Calculated properties

Compound & Space group & Case & Functional & Remark & Result & measured \\
\hline
Mo2C & Pbcn & - & MACE-MPA-0 (machine-learned potential) & - & cell volume per atom 12.4 Å^3/atom & - \\
dirubidium sulfide(010) surface & No. 62 & 10.1 Å film & SCAN & doubtful: it includes the strain energy of another functional's geometry & surface energy 0.28 J/m^2 & - \\
cubic aluminium nitride(110) surface & No. 216 & 7.7 Å film & r2SCAN & - & electron affinity χ 2.86 eV & AlN (phase not stated): electron affinity 1.9 eV (clean surface, approximate) \\
Sb8Se5S7 & Pm & - & PBE+D3(BJ) & - & cell volume per atom 24.7 Å^3/atom & - \\
MoReS₄ & No. 12 & ultrathin sheet, 1 layer & LDA & - & workfunction 4.75 eV & - \\
2H-SiC & P63mc & (10-10) surface, 16.0 Å film, hydrogen-capped & HSE06 & - & E_vac − E_VBM 5.52 eV & - \\
Sc2Au2SnGe & P-4m2 & - & SCAN & - & hole effective mass m_h* harmonically averaged over directions 0.258 m_0; ScAuSn–ScAuGe mixing energy (F4̄3m endmembers as reference) 13.38 meV per atom & - \\
ordered Mg₀.₇₅Hg₀.₂₅Te & No. 215 & - & PBEsol & - & ρ_calc 4.844 g/cm^3; average nearest-neighbor distance 2.789 angstrom; lattice parameter a 6.453 angstrom; mean bond length at the Mg site for 4-fold coordination 2.784 angstrom; mean bond length at the Hg site for 4-fold coordination 2.826 angstrom & - \\